DFT results

V<sub>6</sub>RhAs (space group Pm-3, #200); r²SCAN; n(As 4p) per atom summed over filled states 3.8; centre of gravity of the occupied As 4p states with respect to the Fermi energy -5.13 eV
Ti<sub>4</sub>GaC<sub>3</sub> MAX phase; r²SCAN; n(Ti 3d) per atom summed over filled states 2.7; centre of gravity of the occupied Ti 3d states with respect to the Fermi energy -2.81 eV; n(Ga 4s) per atom summed over filled states 1.2; centre of gravity of the occupied Ga 4s states with respect to the Fermi energy -5.85 eV; n(Ga 4p) per atom summed over filled states 2.3; centre of gravity of the occupied Ga 4p states with respect to the Fermi energy -2.44 eV
Ni<sub>12</sub>CuGa<sub>3</sub> (space group P4/mmm, #123); r²SCAN; spontaneous magnetization 0.33 T; spin polarisation at the Fermi level -59 %
ThIBr3 (space group C2/m); r²SCAN+rVV10 shifted to the HSE06 gap; direct absorption onset at α = 1 μm⁻¹ 4.15 eV; theoretical onset–gap separation (E<sub>onset</sub> − E<sub>gap</sub>) 0.26 eV; direct absorption onset at α = 10 μm⁻¹ 4.45 eV; direct contribution to the absorption coefficient at 589 nm 0.00 per μm; ideal solar cell efficiency for a 0.5 μm thick absorber with direct absorption only 0.0 %